DFT results

Task: estimate the DFT-PBEsol result for hexagonal strontium telluride [No. 194].
Answer: lowest ω$_{opt}$(Γ) (< 0 if imaginary) 79.74 cm⁻¹, average κ$_{L}$ at 300 K 4.629 W m⁻¹ K⁻¹, κ$_{lat}$ ⊥ c at 300 K 4.139 W m⁻¹ K⁻¹, lattice thermal conductivity κ$_{L}$ along c at 300 K 5.610 W m⁻¹ K⁻¹ and average lattice thermal conductivity of the isotopically pure crystal at 300 K 4.722 W m⁻¹ K⁻¹

Task: estimate the DFT-HSE06 result for cubic Ca$_{2}$PdAu [No. 225] (-1% biaxial strain parallel to (110)).
Answer: lowest ω$_{opt}$(Γ) (< 0 if imaginary) 47.28 cm⁻¹

Q: What does DFT-PBEsol give for TiGe2 [I4/mmm] (on the lattice of MoGe2)?
A: The lowest ω$_{opt}$(Γ) (< 0 if imaginary) is 154.9 cm⁻¹.

Task: estimate the DFT-PBEsol result for tetragonal ZrVP [No. 139].
Answer: lowest ω$_{opt}$(Γ) (< 0 if imaginary) 149.2 cm⁻¹